DFT results

| Formula | Case | Theory | Remark | Result |
|---|---|---|---|---|
| vacuum-separated Hf0.5Zr0.5O2 (110) slab containing 4 cation planes and constructed from the non-centrosymmetric orthorhombic structure (space group Pca2_1) | c-axis polarization, alternating hafnium and zirconium planes, uncovered surfaces | r2SCAN+rVV10 | the same calculation in HSE06 missed its lab check; the k-mesh can miss a band edge | ionisation energy from the bulk band edge (mean of both faces) 6.17 eV |
| a free-standing (-111) film of 8 cation layers cut from monoclinic (P21/c) ZrO2 | bare | r2SCAN+rVV10 | the same calculation in HSE06 missed its lab check; the k-mesh can miss a band edge | ionisation energy from the bulk band edge (mean of both faces) 7.17 eV |
| vacuum-separated HfO2 (111) slab containing 8 cation planes and constructed from the non-centrosymmetric orthorhombic structure (space group Pca2_1) | polar axis [001], positive face: F⁻ added, negative face: O → F, 1 each per 45 Å² | r2SCAN+rVV10 | not checked against measurements; the k-mesh can miss a band edge | ionisation potential at the positive polar surface 7.62 eV; IP on the negative side of the polarization 6.76 eV; P+ surface electron affinity 3.14 eV; electron affinity of the negative polar surface 2.28 eV; computed E_gap (counting any surface states) 4.47 eV |